{"formula": "MnCu3Al4", "sg": "P4/mmm", "case": "neutral Cu vacancy (next to 8 Al, 5 Cu and 1 Mn), 32-atom cell", "xc": "r2SCAN+rVV10", "average DOS within approximately ±0.4 eV of the Fermi level [states/eV per atom]": 0.269, "degree of spin polarisation around EF [%]": -11.63, "net magnetic moment of the simulation cell (spin only) [μ_B]": 11.71, "maximum local spin moment [μ_B]": 3.164}
{"formula": "SnSi6C2Ge5", "sg": "P1", "xc": "GFN1-xTB (tight binding)", "average DOS within approximately ±0.4 eV of the Fermi level [states/eV per atom]": 0.104}